First-principles data

- LiCdAs [P63mc]: PET-OMAD-S (machine-learned potential) elastic constant C44 20.36 GPa, Poisson's ratio (Hill average) 0.295, longitudinal speed of sound in a polycrystal 3.838 km/s, transverse speed of sound in a polycrystal 2.069 km/s, elastic Debye temperature 253.2 K
- rhombohedral SrMgTe2 [R-3m]: PET-OMAD-S (machine-learned potential) elastic constant C44 27.33 GPa, Poisson's ratio (Hill average) 0.259, longitudinal speed of sound in a polycrystal 3.793 km/s, transverse speed of sound in a polycrystal 2.163 km/s, elastic Debye temperature 229.1 K
- trigonal Pt2Zn2Ge [P-3m1]: SevenNet-0 (machine-learned potential) elastic constant C44 32.27 GPa, Poisson's ratio (Hill average) 0.418, longitudinal speed of sound in a polycrystal 3.774 km/s, transverse speed of sound in a polycrystal 1.416 km/s, elastic Debye temperature 186.0 K
- tetragonal MgZr2Ti [P4/mmm]: PET-MAD-S 1.6 (machine-learned potential) elastic constant C44 44.21 GPa, Poisson's ratio (Hill average) 0.335, longitudinal speed of sound in a polycrystal 4.552 km/s, transverse speed of sound in a polycrystal 2.266 km/s, elastic Debye temperature 271.5 K
- YHfTaO6 [P42nm]: MACE-MPA-0+D3(BJ) (machine-learned potential) elastic constant C44 73.75 GPa, Poisson's ratio (Hill average) 0.315, longitudinal speed of sound in a polycrystal 6.335 km/s, transverse speed of sound in a polycrystal 3.292 km/s, elastic Debye temperature 465.8 K
- Z-phase TaCrN [P4/nmm]: MACE-MPA-0 (machine-learned potential) elastic constant C44 108.1 GPa, Poisson's ratio (Hill average) 0.301, longitudinal speed of sound in a polycrystal 5.931 km/s, transverse speed of sound in a polycrystal 3.162 km/s, elastic Debye temperature 470.7 K
- tetragonal MgLaPd2Al [I-4m2]: MACE-MPA-0 (machine-learned potential) elastic constant C44 23.59 GPa, Poisson's ratio (Hill average) 0.371, longitudinal speed of sound in a polycrystal 3.915 km/s, transverse speed of sound in a polycrystal 1.773 km/s, elastic Debye temperature 216.2 K
- trigonal ScGa3Al2 [P-3m1]: MACE-MPA-0 (machine-learned potential) (remark: doubtful: it relaxed to a cell whose proportions differ from the given one's by over 8%) elastic constant C44 18.96 GPa, Poisson's ratio (Hill average) 0.383, longitudinal speed of sound in a polycrystal 4.366 km/s, transverse speed of sound in a polycrystal 1.900 km/s, elastic Debye temperature 245.6 K
- cubic TiRhNiAl [F-43m]: BEEF-vdW elastic constant C44 91.45 GPa, Drude plasma energy (mean over directions) 3.699 eV, resistivity times mean free path, ρλ (mean over directions) 10.26 10⁻¹⁶ Ω m², Poisson's ratio (Hill average) 0.385
- Cu2ThBr6 [P-31m]: HSE06+D3(BJ) (remark: doubtful: the cell is unstable against strain in DFT) elastic constant C44 6.99 GPa, Poisson's ratio (Hill average) 0.354
- rhombohedral Sc6AlN7 [R-3]: PET-OMat-S (machine-learned potential) elastic constant C44 135.6 GPa, Poisson's ratio (Hill average) 0.205, longitudinal speed of sound in a polycrystal 9.660 km/s, transverse speed of sound in a polycrystal 5.886 km/s, elastic Debye temperature 866.5 K
- trigonal SbAuNiSn [P3m1]: MACE-MPA-0 (machine-learned potential) elastic constant C44 34.65 GPa, Poisson's ratio (Hill average) 0.341, longitudinal speed of sound in a polycrystal 3.605 km/s, transverse speed of sound in a polycrystal 1.771 km/s, elastic Debye temperature 215.7 K
- trigonal lead metavanadate [P-31m]: SevenNet-l3i5 (machine-learned potential) elastic constant C44 30.54 GPa, Poisson's ratio (Hill average) 0.330, longitudinal speed of sound in a polycrystal 4.843 km/s, transverse speed of sound in a polycrystal 2.441 km/s, elastic Debye temperature 344.3 K
- Ti3VAl2N2 [P3m1]: PET-MAD-S 1.6 (machine-learned potential) elastic constant C44 135.3 GPa, Poisson's ratio (Hill average) 0.176, longitudinal speed of sound in a polycrystal 8.073 km/s, transverse speed of sound in a polycrystal 5.062 km/s, elastic Debye temperature 711.0 K
- tetragonal Ag2CdO4 [I41/a]: SevenNet-0 (machine-learned potential) elastic constant C44 37.38 GPa, Poisson's ratio (Hill average) 0.325, longitudinal speed of sound in a polycrystal 4.615 km/s, transverse speed of sound in a polycrystal 2.352 km/s, elastic Debye temperature 334.8 K
- tetragonal Hf3TiCN2 [I4mm]: MACE-MPA-0 (machine-learned potential) elastic constant C44 138.5 GPa, Poisson's ratio (Hill average) 0.247, longitudinal speed of sound in a polycrystal 6.044 km/s, transverse speed of sound in a polycrystal 3.505 km/s, elastic Debye temperature 493.9 K